DFT-r2SCAN gives ThMgSi (thorium magnesium silicide) (space group I4/mmm, no. 139) a formation energy of -0.54 eV atom⁻¹. r²SCAN+U predicts that TbVO3 (space group Pnma) has a formation energy of -3.31 eV atom⁻¹. r²SCAN+U predicts that CsSrI3 (space group Imma) (no spin) has a formation energy of -1.90 eV atom⁻¹. DFT-r2SCAN gives CsTi2As2 (cesium titanium arsenide) (space group I4/mmm, no. 139) a formation energy of -0.84 eV atom⁻¹. r²SCANh predicts that RbScSe2 (rubidium scandium selenide) (space group R-3m, no. 166) has a formation energy of -1.90 eV atom⁻¹. DFT-r2SCAN gives LaNi3Si2 (lanthanum nickel silicide) (space group P6/mmm, no. 191) a formation energy of -0.60 eV atom⁻¹. r²SCAN+U gives CsMnF2 (cesium manganese fluoride) (space group P4/mmm, no. 123) a formation energy of -2.26 eV atom⁻¹. r²SCAN+rVV10 gives Cs3Ag2SnAs3 (cesium silver tin arsenide) (space group P-62m, no. 189) a formation energy of -0.41 eV atom⁻¹. DFT-PBE gives double perovskite Ca2NiO6Os a formation energy of -1.82 eV atom⁻¹. r²SCAN+rVV10 gives the Mn-Cu-Bi compound Mn7Cu2Bi8 (space group P-3m1, no. 164) a formation energy of 0.01 eV atom⁻¹. r²SCAN+U+rVV10 predicts that CoCs3IO3 (space group P21, no. 4) has a formation energy of -1.42 eV atom⁻¹. DFT-PBE gives KMnO4 (potassium manganese oxide) (space group I41/a, no. 88) a formation energy of -1.55 eV atom⁻¹. When KMnO4 (Pnma) is measured, the formation enthalpy is -813 kJ/mol (298 K). DFT-PBE gives the Ta-Cu-Al compound Ta6Cu4Al3 (space group C2/m, no. 12) a formation energy of -0.22 eV atom⁻¹. DFT-r2SCAN gives LaMgAlSi2 (lanthanum magnesium aluminum silicide) (space group P3m1, no. 156) a formation energy of -0.46 eV atom⁻¹. DFT-r2SCAN gives LiMoSe2 (lithium molybdenum selenide) (space group F-43m, no. 216) a formation energy of -0.87 eV atom⁻¹. DFT-r2SCAN predicts that FeNiAs (iron nickel arsenide) (space group P4/nmm, no. 129) has a formation energy of -0.13 eV atom⁻¹.